Computed values

When Cs2KH6N3 (Cm, No. 8) is calculated with LDA (remark: doubtful: it includes the strain energy of another functional's geometry), the ΔEf is -0.50 eV/atom. When SnSi5C6 (P1, No. 1) is calculated with r²SCAN, the ΔEf is 0.36 eV/atom. When Ba2IrPtO6 (Fm-3m, No. 225) is calculated with GGA-PBEsol (remark: not the ground state), the ΔEf is -1.50 eV/atom. When KScS2 (P-3m1, No. 164) is calculated with rMS-RPBEl, the ΔEf is -1.72 eV/atom. When Cu2CdSnSe2Te2 (Fmm2, No. 42) is calculated with HSE, the ΔEf is -0.41 eV/atom. We ran r²SCAN on NiAgIn (F-43m) and found that its ΔEf is 0.11 eV/atom. We ran r²SCAN on Cd4Hg2S3TeSe2 (Cm, No. 8) and found that its ΔEf is -0.55 eV/atom. We ran r²SCAN on AuInPd2 (P4/mmm, No. 123) and found that its ΔEf is -0.42 eV/atom. We ran HSE on W2Mo4RuAg (Pmmm, No. 47) (remark: doubtful: it includes the strain energy of another functional's geometry) and found that its ΔEf is 0.36 eV/atom. When ordered BaZnSi0.5Sn0.5 (P-6m2, No. 187) is calculated with r²SCAN, the ΔEf is -0.53 eV/atom. When ordered In0.5Al0.5Si (P4/mmm, No. 123) is calculated with PET-MAD-S 1.6 (machine-learned potential), the ΔEf is 0.39 eV/atom. When Ba2Ag6AlGa3 (P-6m2) is calculated with GGA-PBEsol, the ΔEf is -0.23 eV/atom. When C2Si3 (C2/m, No. 12) is calculated with optPBE-vdW (remark: doubtful: it includes the strain energy of another functional's geometry), the ΔEf is 0.32 eV/atom. When Zr3N2O3 (Cmcm, No. 63) is calculated with LDA (remark: doubtful: it includes the strain energy of another functional's geometry), the ΔEf is -3.01 eV/atom. We ran GGA-PBEsol on NiPdIn4 (P4/mmm, No. 123) and found that its ΔEf is -0.28 eV/atom. We ran HSE on HfFe4Pd (F-43m, No. 216) and found that its ΔEf is -0.18 eV/atom. We ran OFR2 on Mg2Zn2STe3 (Pm) (remark: doubtful: it includes the strain energy of another functional's geometry) and found that its ΔEf is -0.73 eV/atom. We ran HSE on ordered Mg0.5Cd0.25Zn0.25Se (Cm, No. 8) and found that its ΔEf is -1.11 eV/atom. When ordered AlSe0.5S0.5 (R3m, No. 160) is calculated with GGA-PBEsol, the ΔEf is -0.53 eV/atom. When VNiSi (Imma, No. 74) is calculated with rev-vdW-DF2, the ΔEf is -0.51 eV/atom. When ordered Cd0.4Hg0.6S0.2Se0.2Te0.6 (Cm, No. 8) is calculated with SevenNet-0 (machine-learned potential), the ΔEf is -0.32 eV/atom. We ran r²SCAN on TaMo2 (P4/nmm) and found that its ΔEf is -0.11 eV/atom. We ran SevenNet-0 (machine-learned potential) on RbAuSe2O8 (P-1, No. 2) and found that its ΔEf is -0.73 eV/atom. When HfRh2Ni (P4/mmm, No. 123) is calculated with HSE, the ΔEf is -0.77 eV/atom. When AgCuCdSnSe4 (I-4) is calculated with HSE, the ΔEf is -0.47 eV/atom. We ran AM05 on YAlC (Cmcm, No. 63) and found that its ΔEf is -0.41 eV/atom. When ordered Hf0.25Zr0.75C (Cmmm, No. 65) is calculated with r²SCAN, the ΔEf is -1.08 eV/atom. We ran HSE on Y4CNS2 (P2/m, No. 10) and found that its ΔEf is -1.79 eV/atom. We ran PET-OMat-S (machine-learned potential) on SrCdSn (P63mc, No. 186) and found that its ΔEf is -0.55 eV/atom. When IrCuAl2 (P4/mmm) is calculated with GAM, the ΔEf is -0.53 eV/atom. When AgCuCo2O4 (P-6m2, No. 187) is calculated with r²SCAN, the ΔEf is -1.06 eV/atom. When wurtzite HgS is calculated with HSE (remark: doubtful: it includes the strain energy of another functional's geometry), the ΔEf is -0.21 eV/atom. As measured, HgS (α (cinnabar), P3121) has a formation enthalpy of -58.2 kJ/mol (298 K).